LDA predicts that Hf1 O6 Sc2 Sr1 (space group P4/mmm) has a calculated energy gap of 1.6 eV.
PBEsol predicts that Cl3 Fe1 K1 (space group Pnma) (under biaxial strain of +1.5% in the (010) plane, other dimensions fixed) has a calculated energy gap of 0.0 eV.